Formula  Symmetry  Method  Elastic stiffness coefficient c44 [GPa]  ν (Hill average)  Longitudinal sound velocity v_l (polycrystalline) [km s⁻¹]  Aggregate shear-wave velocity V_S [km s⁻¹]  θ_D from elastic constants [K]
C2HfTaV  R3m  SevenNet-0 (machine-learned potential)  62.15  0.368  5.408  2.474  354.8